Calculated properties

Q: What does LDA give for Au$_2$Ag$_7$ (space group P-31m)?
A: The density of electronic states g(E) within roughly 0.4 eV on either side of the Fermi level is 0.257 states/eV per atom.